Computed values

| formula | case | method | normal component of the O kinetic energy after 4.83 fs [eV] | normal component of the O kinetic energy after 9.97 fs [eV] | normal component of the O kinetic energy after 14.81 fs [eV] | normal component of the O kinetic energy after 21.71 fs [eV] | normal component of the O kinetic energy after 30.02 fs [eV] | normal component of the O kinetic energy after 37.79 fs [eV] |
|---|---|---|---|---|---|---|---|---|
| bare hexagonal La2O3(0001) | recoil ejection of O from the surface, kick along the outward normal to the O atom, which has 3 O-La bonds to the surface and is outermost, 1.20 nm² cell at 0 K, one trajectory after a recoil of 10.56 eV | r2SCAN molecular dynamics | 9.86 | 7.97 | 6.04 | 4.03 | 3.00 | 2.49 |